{"compound": "Pt5AgZn6", "space_group": "Cmmm, orthorhombic", "system": "(010) facet, t_film = 12.0 Å", "method": "WC", "D(E) averaged from about 0.2 eV below to about 0.2 eV above EF [states/eV per atom]": 0.340}
{"compound": "YPd9In2", "space_group": "P4/mmm", "system": "neutral Y-on-In antisite, 24-atom cell, from the pure elements", "method": "GGA-PBEsol", "defect formation energy [eV]": -1.61}
{"compound": "Sc3GeS2", "space_group": "P-3m1", "system": "(11-20) surface, 3.7 Å film", "method": "HSE", "D(E) averaged from about 0.2 eV below to about 0.2 eV above EF [states/eV per atom]": 0.413}
{"compound": "full-Heusler Sr2AuBi", "system": "(110) facet, t_film = 11.1 Å", "method": "HSE", "calculated energy gap [eV]": 0.54}
{"compound": "Y2PTe", "space_group": "P6_3/mmc, hexagonal", "method": "GGA-PBEsol", "D(E) averaged from about 0.4 eV below to about 0.4 eV above EF [states/eV per atom]": 0.386}
{"compound": "Ca3Cu4Ga4", "space_group": "I-43m, cubic", "method": "HSE", "D(E) averaged from about 0.4 eV below to about 0.4 eV above EF [states/eV per atom]": 0.364}
{"compound": "Ba3SnS4", "space_group": "Pmm2", "method": "SCAN0", "calculated maximum gap around the Fermi energy [eV]": 2.093, "calculated highest occupied to lowest unoccupied eigenvalue gap [eV]": 2.093}
{"compound": "Ba3Mg6Cu2AgIn3", "space_group": "Fmm2", "method": "GGA-PBEsol", "ρ [g/cm^3]": 4.780, "mean NN distance [Å]": 2.844, "a-axis lattice constant [Å]": 6.947, "unit-cell parameter b [Å]": 20.89, "unit cell dimension c [Å]": 10.89, "mean bond length at the Ag site for 5-fold coordination [Å]": 2.791}